{"compound": "amorphous SiO₂ with 4.1 OH per nm², carrying the product of O-H* + WF₆ → O-WF₅* + HF", "system": "H2 adsorbed, 1.45 nm² cell, gas at 10 Pa", "method": "transition-state theory on ωB97M-V//r²SCAN+rVV10", "remark": "not checked against measurements; one patch of a glass that a learned potential made; the reference surface relaxed to a lower form; the slab has a lower form", "log10 of the equilibrium fractional coverage by the intact molecule, ignoring reactions (250 °C)": -7.6}